Computed values

Formula, Symmetry, Functional, Plasma frequency [eV], Rms Fermi velocity [×10⁵ m/s], Resistivity times mean free path [×10⁻¹⁶ Ω m²], Lowest plasma frequency [eV], Highest plasma frequency [eV], Resistivity times mean free path along best axis [×10⁻¹⁶ Ω m²]
AuHfPt2, #59, DFT-r2SCAN, 5.18, 7.05, 13.8, 4.10, 6.14, 10.4
HgSnBi2, R-3m, r2SCAN+rVV10, 8.29, 12.3, 9.23, 8.07, 8.72, 8.55
Cu2PtY8, #12, DFT-r2SCAN, 2.01, 2.30, 30.2, 1.83, 2.31, 24.3
AuO7Y4, #12, DFT-r2SCAN, 2.26, 8.14, 77.9, 0.01, 3.91, 26.0
Pd9TaZn2, #123, DFT-r2SCAN, 3.85, 3.65, 14.3, 2.65, 4.33, 12.1
Se2SnTe3Y6, #12, r2SCAN+rVV10, 3.63, 5.79, 22.4, 3.02, 3.90, 19.4
B12LaSr, #123, DFT-r2SCAN, 4.02, 9.03, 27.8, 3.69, 4.17, 25.8
GaPt4Sr2Zn3, #115, DFT-r2SCAN, 4.22, 5.78, 17.9, 3.20, 4.65, 15.0